Computed values

According to ωB97M-V/SMD//B3LYP-D4, the second intermediate in the aqueous cleavage of the Si-N bond of Si(OSiH3)2(NH2)-NHSiH3 (a cluster model of silicon oxynitride) by F⁻ (3 further explicit waters, etchant at 1 mol/L, associative path; at this point: adduct) has a Wiberg bond index (WBI) for the Si-N bond to the departing group of 0.79, an IAO partial charge of the central Si of 1.83 e, a q_IAO(leaving N) of -1.18 e and a WBI(Si–F, new bond) of 0.45. At the ωB97M-V/SMD//B3LYP-D4 level, the sixth transition state in the aqueous cleavage of the Si-N bond of Si(NH2)3-N(CH3)SiH3 (a cluster model of SiCN) by HF with H3O⁺ (3 further explicit waters, etchant at 1 mol/L, its parts already together, associative path; at this point: Si-N breaks) shows a Wiberg bond index (WBI) for the Si-N bond to the departing group of 0.12, an IAO partial charge of the central Si of 1.82 e and a q_IAO(leaving N) of -0.84 e. According to ωB97M-V/SMD//B3LYP-D4, the fourth transition state in the aqueous cleavage of the Si-N bond of Si(NH2)(OH)2-NH2 (a cluster model of silicon nitride) by F⁻ (3 further explicit waters, etchant at 1 mol/L, associative path; at this point: Si-N breaks) has a Wiberg bond index (WBI) for the Si-N bond to the departing group of 0.18, an IAO partial charge of the central Si of 1.85 e and a q_IAO(leaving N) of -0.81 e. At the ωB97M-V/SMD//B3LYP-D4 level, the third intermediate in the aqueous cleavage of the Si-N bond of SiH(NH2)2-NHSiH3 (a cluster model of hydrogen-rich nitride or polysilazane) by HF2⁻ (3 further explicit waters, etchant at 1 mol/L, associative path; at this point: adduct) shows a Wiberg bond index (WBI) for the Si-N bond to the departing group of 0.41, an IAO partial charge of the central Si of 1.58 e and a q_IAO(leaving N) of -0.95 e. According to ωB97M-V/SMD//B3LYP-D4, the third transition state in the aqueous cleavage of the Si-N bond of Si(NH2)2(OH)-NHSiH3 (a cluster model of silicon nitride) by HF with acetic acid (3 further explicit waters, etchant at 1 mol/L, its parts already together, associative path; at this point: Si-O forms) has a Wiberg bond index (WBI) for the Si-N bond to the departing group of 0.71, an IAO partial charge of the central Si of 1.82 e, a q_IAO(leaving N) of -1.20 e and a Si-O Wiberg bond order (forming bond) of 0.18. At the ωB97M-V/SMD//B3LYP-D4 level, the first intermediate in the aqueous cleavage of the Si-N bond of Si(NH2)3-N(CH3)SiH3 (a cluster model of SiCN) by acid hydrolysis with H3O⁺ (3 further explicit waters, etchant at 1 mol/L, associative path; at this point: adduct) shows a Wiberg bond index (WBI) for the Si-N bond to the departing group of 0.71, an IAO partial charge of the central Si of 1.71 e, a q_IAO(leaving N) of -1.03 e and a WBI(Si–O, new bond) of 0.39. According to ωB97M-V/SMD//B3LYP-D4, the first transition state in the aqueous cleavage of the Si-N bond of Si(NH2)2(OH)-NH2 (a cluster model of silicon nitride) by HF2⁻ (3 further explicit waters, etchant at 1 mol/L, associative path; at this point: Si-F forms) has a Wiberg bond index (WBI) for the Si-N bond to the departing group of 0.87, an IAO partial charge of the central Si of 1.81 e, a q_IAO(leaving N) of -1.04 e and a Si-F Wiberg bond order (forming bond) of 0.14. At the ωB97M-V/SMD//B3LYP-D4 level, the second transition state in the aqueous cleavage of the Si-N bond of Si(NHSiH3)2(OH)-NHSiH3 (a cluster model of silicon nitride) by water (helped by NH4⁺) (3 further explicit waters, etchant at 1 mol/L, associative path; at this point: Si-N breaks) shows a Wiberg bond index (WBI) for the Si-N bond to the departing group of 0.20, an IAO partial charge of the central Si of 1.79 e and a q_IAO(leaving N) of -0.98 e. At the ωB97M-V/SMD//B3LYP-D4 level, the fourth intermediate in the aqueous cleavage of the Si-N bond of Si(NH2)3-N(SiH3)2 (a cluster model of silicon nitride) by H3PO4 (3 further explicit waters, etchant at 1 mol/L, associative path; at this point: adduct) shows a Wiberg bond index (WBI) for the Si-N bond to the departing group of 0.62, an IAO partial charge of the central Si of 1.72 e and a q_IAO(leaving N) of -1.32 e. According to ωB97M-V/SMD//B3LYP-D4, the second intermediate in the aqueous cleavage of the Si-N bond of Si(NH2)2F-NHSiH3 (a cluster model of silicon nitride) by water (no further explicit waters, etchant at 1 mol/L, associative path; at this point: adduct) has a Wiberg bond index (WBI) for the Si-N bond to the departing group of 0.37, an IAO partial charge of the central Si of 1.78 e, a q_IAO(leaving N) of -0.94 e and a WBI(Si–O, new bond) of 1.03. According to ωB97M-V/SMD//B3LYP-D4, the second intermediate in the aqueous cleavage of the Si-N bond of SiF3-NHSiH3 (a cluster model of silicon nitride) by HF with H3PO4 (3 further explicit waters, etchant at 1 mol/L, its parts already together, associative path; at this point: adduct) has a Wiberg bond index (WBI) for the Si-N bond to the departing group of 0.49, an IAO partial charge of the central Si of 2.05 e and a q_IAO(leaving N) of -0.96 e. According to ωB97M-V/SMD//B3LYP-D4, the fourth transition state in the aqueous cleavage of the Si-N bond of Si(NHSiH3)2(NH2)-NHSiH3 (a cluster model of silicon nitride) by acid hydrolysis with H3O⁺ (3 further explicit waters, etchant at 1 mol/L, associative path; at this point: Si-N breaks) has a Wiberg bond index (WBI) for the Si-N bond to the departing group of 0.16, an IAO partial charge of the central Si of 1.79 e and a q_IAO(leaving N) of -0.99 e. According to ωB97M-V/SMD//B3LYP-D4, the third intermediate in the aqueous cleavage of the Si-N bond of Si(NH2)F2-N(SiH3)2 (a cluster model of silicon nitride) by water (helped by H3PO4) (3 further explicit waters, etchant at 1 mol/L, associative path; at this point: adduct) has a Wiberg bond index (WBI) for the Si-N bond to the departing group of 0.62, an IAO partial charge of the central Si of 1.85 e and a q_IAO(leaving N) of -1.33 e. According to ωB97M-V/SMD//B3LYP-D4, the fifth intermediate in the aqueous cleavage of the Si-N bond of Si(NH2)3-NHSi(CH3)3 (a cluster model of SiCN) by HF with H3O⁺ (3 further explicit waters, etchant at 1 mol/L, its parts already together, associative path; at this point: adduct) has a Wiberg bond index (WBI) for the Si-N bond to the departing group of 0.47, an IAO partial charge of the central Si of 1.77 e and a q_IAO(leaving N) of -0.92 e. According to ωB97M-V/SMD//B3LYP-D4, the first transition state in the aqueous cleavage of the Si-N bond of Si(NHSiH3)2(OH)-NHSiH3 (a cluster model of silicon nitride) by H2PO4⁻ (3 further explicit waters, etchant at 1 mol/L, associative path; at this point: Si-O forms and H transfer) has a Wiberg bond index (WBI) for the Si-N bond to the departing group of 0.77, an IAO partial charge of the central Si of 1.74 e, a q_IAO(leaving N) of -1.17 e and a Si-O Wiberg bond order (forming bond) of 0.37. According to ωB97M-V/SMD//B3LYP-D4, the second intermediate in the aqueous cleavage of the Si-N bond of Si(NH2)3-NHSiH3 (a cluster model of silicon nitride) by H2O2 (keeping its O-O bond) (3 further explicit waters, etchant at 1 mol/L, associative path; at this point: adduct) has a Wiberg bond index (WBI) for the Si-N bond to the departing group of 0.41, an IAO partial charge of the central Si of 1.72 e, a q_IAO(leaving N) of -0.94 e and a WBI(Si–O, new bond) of 0.64.